First-principles data

1. ThAg₂ [No. 191]: r2SCAN density of electronic states g(E) within roughly 0.4 eV on either side of the Fermi level 0.632 states/eV per atom, Hill-averaged shear modulus G_H 36.99 GPa, polycrystalline Young's modulus (Hill) 97.58 GPa, c11 160.6 GPa, c12 74.94 GPa, c13 59.70 GPa